Computed values

Crystal; Space group; System; Functional; Result
monoclinic ordered Ga₀.₅Sc₀.₅N; Cm; -; PBE; cell volume per atom 13.1 Å³/atom
trigonal ScGaS₃; P3m1; at 1 GPa; GW (G0W0 from PBEsol); theoretical E_gap 2.47 eV